r²SCAN+rVV10 gives Ag substituting for Ta in TaIrSi [Pnma] (1 in 8) a density of states N(E) averaged over approximately E_F ± 0.4 eV of 0.367 states/eV per atom.